DFT results

We ran r²SCAN+rVV10 on r²SCAN geometries on (100) cleavage through a layer of substitutional Si on Ti sites in cubic TiN (titanium nitride) (Fm3̄m, No. 225) (2.79 Si per nm² or 1 per 4 primitive cells of the plane, neutral cell, cut between atomic planes 2.12 Å apart, with Ti and N outermost on both sides) (remark: not checked against measurements) and found that its change in rigid work of separation per Si atom relative to the pure crystal is -0.05 eV, its ideal cleavage strength (rigid separation, estimated at the opening where the r2SCAN stress peaks) is 35.0 GPa and its relative change in cohesive strength vs. the pure crystal (estimated at the r2SCAN peak-stress separation) is 3.1 %.